Computed values

ZnN6 (space group P1) / HSE06 / calculated maximum gap around the Fermi energy 5.259 eV / calculated ε(lowest unoccupied) − ε(highest occupied) 5.259 eV
MgZn6Te7 (space group R3m), Al_{Zn} center (site 5 of 6), 1 in 18 / r2SCAN / a-axis length 4.386 angstrom / cell parameter along the c axis 74.62 angstrom / mean dopant-site bond length (CN = 4) 2.692 angstrom / relative change in volume per atom 1.047 %
orthorhombic Bi2SiO5 (space group Cmc2_1) / PBEsol (remark: doubtful) / electron effective mass m* 0.55 m_0
Mg2Pt3Pd8 (space group P-1), neutral Mg vacancy, 26-atom cell, from the pure elements / MACE-MPA-0 (machine-learned potential) / formation energy 3.3 eV
ordered In0.5Al0.5P0.625Sb0.375 (space group Pm), Ge_{P} center (site 4 of 5), 1 in 10 / PET-OMat-S (machine-learned potential) / substitutional energy 1.1 eV
TiAl2 (space group Cmmm), In substituting for Ti, 1 in 12 / SevenNet-0 (machine-learned potential) / substitutional energy 1.8 eV
V5RhPt4(101) (space group P4/mmm), 10.6 Å film / PBEsol / DOS within ~0.2 eV of EF 1.045 states/eV per atom
W3CrB4(010) (space group Imm2), 7.7 Å film / LDA / net spin moment 0.1 Bohr magnetons per atom
M-YTaO4, C_{O} center (3-fold site), 12.5% C / r2SCAN / total spin magnetic moment of the cell 2 μ_B
Ir3Te2 (space group R32) / r2SCAN / DOS within ~0.4 eV of EF 0.729 states/eV per atom
Pb3Sn2HgSe6 (space group P-1), Al_{Pb} center (site 2 of 2), 1 in 9 / PBEsol / substitutional energy -0.2 eV
ordered Ga0.5Al0.5As0.5Sb0.5 (space group P1), neutral V_{As} center (site 2 of 3), 36-atom cell / HSE06 / calculated maximum gap around the Fermi energy 0.369 eV / calculated ε(lowest unoccupied) − ε(highest occupied) 0.000 eV
Nb2Ta2VAl (space group C2/m) / SCAN / calculated energy gap 0.0 eV
MgHg3Se4 (space group I-42m) / r2SCAN / a-axis length 6.131 angstrom / cell parameter along the c axis 12.23 angstrom
BaIr4Si4 (space group I4/m) / SevenNet-l3i5 (machine-learned potential) / lowest optical-branch frequency at the BZ center (negative for an imaginary mode) 68.54 cm-1
MoPt4Ni3 (space group C2/m), neutral V_{Ni} center (next to 4 Mo and 8 Pt), 32-atom cell / r2SCAN / average outward breathing displacement of the defect's nearest neighbours -0.029 angstrom / max. displacement of host atoms 0.042 angstrom
Fe2PtAl3 (space group P4/mmm) / r2SCAN / DOS within ~0.2 eV of EF 0.672 states/eV per atom / spin polarisation of the electronic states near the Fermi level -42.43 % / highest spin magnetic moment among all atomic sites 0.195 μ_B
Zr4CuC2N (space group R-3m), neutral N-on-C antisite, 32-atom cell / r2SCAN / average outward breathing displacement of the defect's nearest neighbours -0.007 angstrom
RbCuC2 (space group P4/mmm), (110) surface, 6.3 Å film / r2SCAN / electron affinity χ 2.3 eV
Ag2HgGeS3Se (space group Cm) / PET-OMat-S (machine-learned potential) / bulk modulus B 49 GPa
LaSc3Al8 (space group Cm) / r2SCAN / a-axis length 9.422 angstrom / unit-cell parameter b 5.442 angstrom / cell parameter along the c axis 9.514 angstrom
HfTiCrSi2 (space group Cmmm) / r2SCAN / volume 15 Å³ per atom
BaCuAs (space group I4_1md), S_{As} center, 1 in 10 / r²SCAN+rVV10 / substitutional energy -0.7 eV
V4W3Cr (space group P4/mmm) / OFR2 / DOS within ~0.2 eV of EF 0.908 states/eV per atom
Ag5Cu4 (space group R3), Au substituting for Ag (site 1 of 3), 20% Au / r²SCAN+SOC / DOS within ~0.4 eV of EF 0.274 states/eV per atom
Co4Cu3NiP4 (space group I-42m) / vdW-DF2 (remark: doubtful: it includes the strain energy of another functional's geometry) / formation energy per atom 0.1 eV/atom
CsRbTe (space group P4/nmm), neutral V_{Te} center, 24-atom cell, from the pure elements / SevenNet-0+D3(BJ) (machine-learned potential) / formation energy 1.6 eV
NbMo2Si6 (space group C222) / HSE06 / DOS within ~0.4 eV of EF 0.219 states/eV per atom
BaGa3 (space group P63/mmc), (10-11) surface, 14.5 Å film / r2SCAN / WF 3.6 eV
NdP5 (space group P21/m), (001) surface, 10.4 Å film / PBEsol+SOC / highest spin magnetic moment among all atomic sites 3.048 μ_B / maximum on-site orbital magnetic moment (absolute value) 2.013 μ_B
MnFe4Ni (space group Amm2) / r2SCAN (remark: doubtful) / bulk modulus B 157 GPa
TiGeTe4 (space group Cmc2_1), two-dimensional crystal, 1 layer / SevenNet-0+D3(BJ) (machine-learned potential) / cleaving energy 0.5 J/m²